Computed values

Crystal, Space group, Case, Functional, Result
Ni1 Pd1 Si1, P4₂/mmc, -, DFT-PBEsol, electrical resistivity at 300 K 6.6 μΩ cm
Ba1 Ca1 Se4 Sr2, P2/m, -3% uniaxial strain along [100], hybrid DFT (HSE06), wavenumber of the lowest-lying optical phonon at the Brillouin zone centre (negative if imaginary) 62.40 cm-1